First-principles data

At the DFT (PBE) level, Br2ClCsPb in P4/mmm (remark: doubtful: it includes the strain energy of another functional's geometry) shows an energy of mixing ΔE_mix (reference states: CsPbCl3 and CsPbBr3, both in space group Pm-3m) of 1.161 meV atom⁻¹.